Relaxed structures from a DFT study of the aqueous equilibrium [MoO3(OH)]⁻ + C7H6O3 ⇌ [MoO2(C7H4O3)(OH)(H2O)]⁻; ligand, in any protonation state: salicylate

They can include metastable forms and fragments. Learned potentials proposed many of the starting structures.

A dissolved species (7 C, 7 H, 1 Mo and 7 O atoms, charge -1, singlet), relaxed in B3LYP-D4 in a continuum of water:
22
pbc="F F F"
Mo 2.434 1.504 -1.769
O -0.873 1.475 1.897
C -1.378 0.364 1.324
C -2.487 -0.25 1.929
C -3.039 -1.398 1.37
C -2.503 -1.963 0.2
C -1.406 -1.363 -0.402
C -0.828 -0.199 0.143
C 0.332 0.421 -0.501
O 0.869 -0.062 -1.554
O 0.866 1.482 -0.027
H -2.901 0.193 2.837
H -3.903 -1.864 1.852
H -2.944 -2.865 -0.23
H -0.971 -1.784 -1.31
O 3.219 -0.141 -0.16
O 3.494 2.539 -0.864
O 1.426 2.563 -2.698
O 3.389 0.639 -2.931
H 4.165 -0.012 0.019
H 3.143 -1.055 -0.478
H -0.105 1.778 1.351

A dissolved species (7 C, 5 H, 1 Mo and 6 O atoms, charge -1, singlet), relaxed in B3LYP-D4 in a continuum of water:
19
pbc="F F F"
Mo -1.282 3.358 1.521
O -0.781 -2.287 1.117
C -0.03 -1.775 0.121
C 0.659 -2.663 -0.719
C 1.441 -2.173 -1.76
C 1.556 -0.791 -1.988
C 0.879 0.093 -1.158
C 0.08 -0.376 -0.096
C -0.638 0.555 0.79
O -0.475 1.839 0.54
O -1.357 0.163 1.723
H 0.565 -3.736 -0.537
H 1.971 -2.877 -2.406
H 2.171 -0.417 -2.808
H 0.957 1.169 -1.319
O -0.664 4.808 0.81
O -3.005 3.328 1.374
O -0.854 3.305 3.195
H -1.192 -1.523 1.599

A dissolved species (7 C, 7 H, 1 Mo and 7 O atoms, charge -1, singlet), relaxed in B3LYP-D4 in a continuum of water:
22
pbc="F F F"
Mo -2.233 -0.602 -1.29
O -0.725 -1.132 -0.028
C 0.449 -0.606 0.294
C 1.062 -1.003 1.502
C 2.3 -0.491 1.871
C 2.966 0.432 1.047
C 2.375 0.824 -0.147
C 1.119 0.324 -0.544
C 0.545 0.765 -1.838
O -0.689 0.432 -2.124
O 1.2 1.439 -2.644
H 0.536 -1.721 2.136
H 2.755 -0.81 2.813
H 3.938 0.836 1.341
H 2.878 1.539 -0.801
O -1.992 1.367 0.287
O -2.206 -1.935 -2.36
O -3.358 0.506 -1.97
O -3.381 -1.23 0.127
H -2.978 -1.865 0.742
H -2.849 1.805 0.404
H -1.71 1.127 1.183

A dissolved species (7 C, 9 H, 1 Mo and 8 O atoms, charge -1, singlet), relaxed in B3LYP-D4 in a continuum of water:
25
pbc="F F F"
Mo -2.265 -0.831 -2.284
O 2.312 -0.795 1.624
C 1.718 0.415 1.673
C 2.229 1.375 2.561
C 1.644 2.636 2.638
C 0.539 2.966 1.835
C 0.029 2.018 0.957
C 0.601 0.735 0.858
C 0.047 -0.268 -0.08
O -0.967 0.057 -0.782
O 0.589 -1.415 -0.161
H 3.088 1.111 3.182
H 2.052 3.373 3.333
H 0.086 3.957 1.9
H -0.829 2.255 0.325
O -1.814 -2.593 -0.738
O -2.028 0.523 -3.342
O -2.76 -2.133 -3.326
O -3.676 -0.442 -1.353
O -0.057 -1.555 -2.849
H 1.815 -1.327 0.944
H -0.894 -2.486 -0.406
H -1.835 -3.457 -1.181
H -0.074 -2.411 -3.306
H 0.449 -1.706 -2.022

A dissolved species (7 C, 5 H, 1 Mo and 6 O atoms, charge -1, singlet), relaxed in B3LYP-D4 in a continuum of water:
19
pbc="F F F"
Mo -1.293 3.364 1.501
O -0.787 -2.294 1.113
C -0.034 -1.779 0.121
C 0.636 -2.666 -0.736
C 1.424 -2.173 -1.772
C 1.562 -0.789 -1.977
C 0.901 0.093 -1.134
C 0.096 -0.379 -0.077
C -0.611 0.55 0.819
O -0.46 1.834 0.562
O -1.314 0.157 1.763
H 0.524 -3.74 -0.572
H 1.94 -2.875 -2.431
H 2.183 -0.412 -2.792
H 0.995 1.17 -1.279
O -0.828 4.797 0.652
O -3.016 3.22 1.492
O -0.74 3.452 3.137
H -1.179 -1.531 1.612

A dissolved species (7 C, 5 H, 1 Mo and 6 O atoms, charge -1, singlet), relaxed in B3LYP-D4 in a continuum of water:
19
pbc="F F F"
Mo 1.035 1.193 2.396
O 1.214 0.247 0.634
C 0.382 -0.205 -0.306
C 0.949 -0.824 -1.44
C 0.139 -1.302 -2.464
C -1.258 -1.18 -2.387
C -1.825 -0.575 -1.273
C -1.027 -0.083 -0.221
C -1.681 0.539 0.951
O -2.905 0.696 1.018
O -0.92 0.912 1.952
H 2.036 -0.913 -1.491
H 0.6 -1.777 -3.334
H -1.892 -1.557 -3.193
H -2.908 -0.473 -1.192
O 2.926 0.834 2.444
O 0.757 0.694 4.01
O 0.983 2.899 2.3
H 3.396 0.877 1.594

A dissolved species (7 C, 7 H, 1 Mo and 7 O atoms, charge -1, singlet), relaxed in B3LYP-D4 in a continuum of water:
22
pbc="F F F"
Mo 0.31 1.191 2.105
O -0.406 -0.019 0.727
C -0.076 -0.346 -0.537
C 1.07 0.179 -1.158
C 1.382 -0.181 -2.468
C 0.563 -1.066 -3.181
C -0.572 -1.588 -2.57
C -0.913 -1.244 -1.25
C -2.143 -1.842 -0.662
O -2.867 -2.621 -1.272
O -2.459 -1.505 0.589
H 1.71 0.867 -0.604
H 2.277 0.237 -2.936
H 0.812 -1.344 -4.207
H -1.221 -2.279 -3.111
O 0.25 2.72 1.272
O -0.891 0.899 3.332
O 1.897 0.519 2.366
O 1.178 2.713 3.852
H -1.774 -0.871 0.937
H 1.373 2.222 4.667
H 0.499 3.359 4.109

A dissolved species with 12 outer waters (7 C, 31 H, 1 Mo and 19 O atoms, charge -1, singlet), relaxed in B3LYP-D4 in a continuum of water:
58
pbc="F F F"
Mo 0.045 -0.139 -1.355
O 1.514 -0.833 -0.116
C 2.585 -0.275 0.436
C 3.11 -0.829 1.622
C 4.235 -0.275 2.222
C 4.871 0.844 1.656
C 4.366 1.39 0.482
C 3.225 0.85 -0.144
C 2.74 1.455 -1.405
O 1.604 1.065 -1.909
O 3.402 2.331 -1.995
H 2.608 -1.696 2.055
H 4.624 -0.715 3.144
H 5.752 1.279 2.132
H 4.849 2.255 0.027
O 0.062 1.468 0.444
O 0.24 -1.329 -2.566
O -1.052 0.99 -2.056
O -1.196 -1.009 -0.166
H -0.877 -1.534 0.616
H -0.78 1.975 0.508
H 0.164 1.048 1.331
O -3.347 0.2 0.964
H -2.549 -0.192 0.531
H -4.057 -0.461 0.789
O 2.047 3.519 -4.05
H 2.716 3.839 -4.674
H 2.561 3.079 -3.324
O 1.075 -3.59 0.215
H 0.558 -3.364 1.016
H 1.35 -2.698 -0.085
O 0.321 1.643 -5.14
H 0.226 1.876 -6.075
H 0.946 2.316 -4.779
O -2.505 0.606 3.536
H -2.785 1.503 3.773
H -2.878 0.451 2.63
O -0.934 -4.725 -1.313
H -0.2 -4.315 -0.789
H -1.085 -5.586 -0.896
O -1.924 3.646 -1.898
H -1.572 2.758 -2.113
H -2.181 3.534 -0.96
O -2.398 2.766 0.728
H -2.499 3.226 1.575
H -2.927 1.938 0.809
O -0.467 -2.28 2.128
H -1.254 -2.552 2.623
H -0.167 -1.432 2.542
O -2.946 -2.788 -1.306
H -2.363 -3.581 -1.299
H -2.347 -2.083 -0.972
O -5.019 -1.924 0.282
H -4.322 -2.376 -0.255
H -5.184 -2.517 1.031
O 0.104 0.254 2.922
H 0.722 0.523 3.617
H -0.808 0.473 3.252

A dissolved species with 12 outer waters (7 C, 31 H, 1 Mo and 19 O atoms, charge -1, singlet), relaxed in B3LYP-D4 in a continuum of water:
58
pbc="F F F"
Mo -0.569 -0.729 -1.341
O 0.939 -1.622 -0.318
C 2.191 -1.311 -0.027
C 2.841 -2.021 1.007
C 4.155 -1.724 1.352
C 4.862 -0.717 0.675
C 4.237 -0.024 -0.354
C 2.905 -0.301 -0.723
C 2.297 0.445 -1.845
O 1.036 0.278 -2.118
O 2.975 1.229 -2.537
H 2.282 -2.802 1.527
H 4.637 -2.282 2.16
H 5.892 -0.483 0.951
H 4.773 0.757 -0.896
O -0.091 0.834 0.373
O -0.658 -1.889 -2.615
O -1.585 0.564 -1.898
O -1.723 -1.511 -0.064
H -1.483 -1.715 0.888
H -0.864 1.418 0.541
H 0.234 0.507 1.246
O -2.854 -0.232 3.705
H -3.384 0.204 2.99
H -2.192 0.442 3.983
O 1.554 2.953 -4.097
H 2.013 3.802 -4.014
H 2.081 2.321 -3.543
O 0.768 -0.121 2.782
H 1.689 -0.423 2.75
H 0.207 -0.933 2.75
O -2.41 2.3 0.196
H -2.379 1.769 -0.625
H -2.158 3.209 -0.098
O -1.01 3.052 -3.076
H -1.182 2.163 -2.699
H -0.085 3.015 -3.421
O -4.311 0.921 1.682
H -3.692 1.52 1.21
H -4.443 0.177 1.048
O -1.215 -1.943 2.492
H -1.887 -1.377 2.976
H -1.309 -2.845 2.835
O -0.765 1.495 4.411
H -0.102 1.007 3.87
H -0.834 2.368 3.995
O 1.949 -2.622 -3.666
H 1.069 -2.377 -3.322
H 2.064 -3.54 -3.379
O -4.426 -1.146 -0.173
H -3.455 -1.331 -0.172
H -4.835 -1.962 0.153
O -0.188 -4.538 -1.543
H -0.382 -3.676 -1.96
H 0.353 -4.301 -0.775
O -1.546 4.65 -0.947
H -0.718 4.962 -0.55
H -1.269 4.134 -1.751

A dissolved species with 12 outer waters (7 C, 29 H, 1 Mo and 18 O atoms, charge -1, singlet), relaxed in B3LYP-D4 in a continuum of water:
55
pbc="F F F"
Mo -0.37 1.971 -1.648
O -1.964 -3.481 -1.416
C -0.841 -3.452 -2.17
C -0.325 -4.665 -2.646
C 0.829 -4.669 -3.425
C 1.489 -3.471 -3.742
C 0.984 -2.267 -3.268
C -0.182 -2.235 -2.478
C -0.716 -0.972 -1.945
O -0.033 0.121 -2.234
O -1.745 -0.929 -1.257
H -0.846 -5.592 -2.397
H 1.222 -5.621 -3.792
H 2.393 -3.485 -4.354
H 1.485 -1.327 -3.499
O 0.437 3.033 -2.748
O -2.062 2.327 -1.645
O 0.246 2.217 -0.05
H -2.175 -2.54 -1.171
O 3.758 2.243 2.457
H 2.984 1.641 2.301
H 4.538 1.668 2.423
O -3.468 -0.966 1.322
H -2.562 -1.327 1.487
H -3.932 -1.065 2.167
O -1.908 2.322 2.985
H -2.454 2.159 2.171
H -2.549 2.567 3.67
O -3.404 1.736 0.792
H -2.953 1.911 -0.06
H -3.415 0.754 0.896
O -0.406 0.097 3.596
H -0.756 -0.684 3.12
H -1.023 0.841 3.391
O -1.022 -2.084 1.883
H -0.218 -1.939 1.327
H -1.252 -3.032 1.747
O 0.577 5.814 -2.091
H 0.825 5.742 -1.141
H 0.523 4.884 -2.387
O 3.479 3.841 0.247
H 3.644 3.277 1.045
H 4.298 4.344 0.12
O 1.315 -1.608 0.48
H 1.533 -0.772 0.963
H 1.997 -2.24 0.749
O 1.313 5.477 0.583
H 2.121 4.909 0.509
H 1.615 6.288 1.018
O 1.583 0.744 1.847
H 1.112 1.313 1.198
H 0.904 0.539 2.542
O -1.76 -4.661 1.147
H -1.039 -5.308 1.172
H -1.825 -4.392 0.207
